DFT results

Q: What does DFT (LDA) give for Ba2Au5Sb2P (space group P-4m2, tetragonal)?
A: The theoretical energy gap is 0.00 eV.

Task: estimate the PET-OMat-S (machine-learned potential) result for ScMnNS (space group P4/mmm, tetragonal).
Answer: volume per atom 13.6 Å3/atom

Task: estimate the PBEsol+D3 result for ordered HgAlSe0.5Te1.5 (space group C2, monoclinic) (remark: doubtful: it includes the strain energy of another functional's geometry).
Answer: formation energy from the elements -0.17 eV atom⁻¹

Task: estimate the rVV10 result for monoclinic benzene (C6H6) (space group P2_1/c, monoclinic) (under an applied pressure of 0.5 GPa).
Answer: average electron effective mass 1.32 m_e